First-principles data

| formula | symmetry | functional | enthalpy of formation [eV atom⁻¹] |
|---|---|---|---|
| Ti9Pt2C8 | R-3m | r2SCAN | -0.94 |
| V6Rh28Cd7Zn18Si | Cm | r2SCAN | -0.47 |
| Ga15RuON15 | Cm | r2SCAN | -0.56 |
| Li2InGaSi2Te2Se6 | P1 | r²SCAN+rVV10 | -0.70 |